Simulation summary

According to DFT (PBE), the (101) facet of defect stannite zinc indium selenide (15.7 Å thick layer) has an electron affinity of 4.87 eV.